First-principles data

cubic Mo (space group Im-3m, #229), O bound to a monovacancy, O next to 5 Mo | DFT-r2SCAN | minimum O-Mo distance 2.04 angstrom | off-center displacement of O from the vacancy at the nearest ideal Mo site 1.31 angstrom